Simulation summary

cubic Sb2Te3Y4 (P-43m) was studied in PBE0, where its calculated E_g^dir equals 1.136 eV. hexagonal AuCuSe4V2 (P-6m2) (cell parameters taken from AuCuV2S4) was studied in AM05, where its near-Fermi-level density of states (DOS, window half-width ≈ 0.2 eV) equals 0.378 states/eV per atom.